First-principles data

| Formula | Space group | Case | Theory | Remark | Result |
|---|---|---|---|---|---|
| Ni₂Al₃ | P3̄m1 | vacancies created by randomly removing Al atoms, c = 6.0/100 per lattice site, or 10% relative to Al sites only | GGA-PBEsol | - | density 4.80 g/cm3; volume dilatation referred to a perfect lattice of as many sites (uncertain by no less than 0.5 percentage points) -2.1 % |
| Al₃Li | Pm3̄m | at stoichiometry | r²SCAN + transition-state theory with r²SCAN vibrations | this method missed its lab check on diffusion in compounds; a lower path may exist | activation energy for net-transport (not tracer) diffusion of Al at 300 °C 1.68 eV; log10 of the mass-transport (non-tracer) diffusion coefficient of Al in cm²/s at 100 °C -23.9; log10 of the mass-transport (non-tracer) diffusion coefficient of Al in cm²/s at 300 °C -16.1; log10 of the mass-transport (non-tracer) diffusion coefficient of Al in cm²/s at 400 °C -13.8; pre-exponential factor of the net-transport (not tracer) diffusion coefficient of Al 0.06 cm²/s; activation volume for net-transport (non-tracer) diffusion of Al 0.95 atomic volumes |
| diamond cubic Si | - | Ir_Si center, most favourable atomic arrangement for each defect charge | HSE | it may have changed its form | (+1/0) charge transition level above the VBM at +1% strain under uniaxial stress along [110], most favorable defect orientation 0.511 eV |
| the gas-phase dissociative ionization e⁻ + SnEt → Sn + C2H5⁺ + 2 e⁻ | - | - | ωB97M-V//ωB97X-D3(BJ) | not checked against measurements; an atom's spin-orbit lowering may be too small | thermochemical threshold at 0 K 10.03 eV |
| Cu ad-cluster of 3 atoms on Ru(0001) | - | lowest-energy geometry found, no chemical reaction with the support | RPBE | the same calculation in r2SCAN+rVV10 missed its lab check | energy gain per atom on clustering of isolated adatoms (positive if clustering is favorable) 0.14 eV; energy to remove one atom from the cluster as an isolated adatom 0.28 eV; energy per atom above the bulk-metal reference 0.11 eV; mean adsorption energy per atom relative to free atoms (positive = exothermic) 2.93 eV |
| an isolated pair of neutral V and In atoms | - | lowest electronic state found, head-on collision, by centre-of-mass energy | scalar-relativistic ωB97M-V | not checked against measurements | r_min at 1000 eV 0.606 Å; r_min at 3000 eV 0.4224 Å |
| aqueous conversion of [Ag(C3H2O4)(H2O)2]⁻ (roughly seesaw, singlet, ligand bound by 2 carboxyl O) to [Ag(C3H2O4)(H2O)]⁻ (trigonal planar, singlet, ligand bound by 2 carboxyl O) | - | balanced by liquid water; ligand, in any protonation state: malonate | LC-ωPBE-D3(BJ)/SMD//B3LYP-D4 with no outer waters | not checked against measurements | ΔG° at 25 °C -7.7 kJ/mol |
| silicon-rich amorphous SiN:H network in which H makes up 13% of the atoms (Si₅₂N₅₆H₁₆ cell) | - | reaction Si-N + H2 → Si-H + H-N of one molecule with one Si-N bond, at one 1.79 Å bond picked as typical, with the attacked Si bonded to 1 H, 2 N and 1 Si, and the leaving N to 3 Si at angles of 108° and 115° to the bond, at the transition state | r²SCAN+rVV10 | the glass is a bond-switching model; other bonds change too | ν_imag (rest of the glass frozen) 1143 cm-1; r(Si_attacked–N_leaving) 2.19 Å; Si(attacked)–H(attacking, from the molecule) distance 1.61 Å; H···H distance (attacking atom of the molecule to transferred atom) 0.97 Å; r(leaving N···transferred H) 1.40 Å |
| a-Al₂O₃ with an OH site density of 7.2 sites/nm² | - | reaction [C5H7O2]* + Mo(MeCp)(CO)2(NO) → [C5H7O2]Mo(MeCp)(CO)(NO)* + CO (Mo(MeCp)(CO)2(NO) = dicarbonyl(methylcyclopentadienyl)(nitrosyl)molybdenum) at a full inhibitor layer of acetylacetone (enol) (bound by Hacac + OH* → C5H7O2* + H2O; 3.6 per nm²), less one molecule per cell,, cell footprint 1.11 nm² | r²SCAN+rVV10 | not checked against measurements; one patch of a glass that a learned potential made; the slab has a lower form | reaction energy before product desorption, relative to the separated reactants 1.43 eV; reaction energy from the separated reactants to the separated products 1.43 eV |
| 7-layer stack of H-MoTe2 in AbA BcB CaC AbA BcB CaC AbA stacking | - | sites labeled bottom to top, uppercase for anions and lowercase for cations | r²SCAN+rVV10 | not checked against measurements | mean electrostatic potential at the atomic positions in layer 5 referenced to that in layer 4 (bottom layer counted first) -53.5 mV; electron transfer into layer 5 from the underlying layer 4 1.58 ×10¹² cm⁻²; mean electrostatic potential at the atomic positions in layer 6 referenced to that in layer 5 (bottom layer counted first) -53.5 mV; electron transfer into layer 6 from the underlying layer 5 1.57 ×10¹² cm⁻²; mean electrostatic potential at the atomic positions in layer 7 referenced to that in layer 6 (bottom layer counted first) -57.1 mV; electron transfer into layer 7 from the underlying layer 6 1.63 ×10¹² cm⁻² |
| bixbyite In₂O₃ | Ia3̄ | (N_O + F_O) complex, most favourable atomic arrangement for each defect charge | HSE | the pair may not be bound; not checked against measurements | ΔE^f (q = +2, EF = Ev, hydrostatic, ΔV/V0 = -1.5%) 86 meV; ΔE^f (q = +2, EF = Ev, hydrostatic, ΔV/V0 = +1.5%) -86 meV; change in defect formation energy at -2% biaxial strain in the (001) plane, most favorable orientation, charge state +2, Fermi level at the VBM -73 meV; change in defect formation energy at +2% biaxial strain in the (001) plane, most favorable orientation, charge state +2, Fermi level at the VBM -201 meV; change in defect formation energy at -1% strain under uniaxial stress along [110] for charge state +2, most favorable orientation, Fermi level at the VBM -42 meV; change in defect formation energy at +1% strain under uniaxial stress along [110] for charge state +2, most favorable orientation, Fermi level at the VBM -67 meV |
| the gas-phase dissociation SnMe3(OMe)⁻ → SnMe3⁻ + OCH3 | - | - | ωB97M-V//ωB97X-D3(BJ) | not checked against measurements; the ion is at best metastable | D(0 K) 1.56 eV |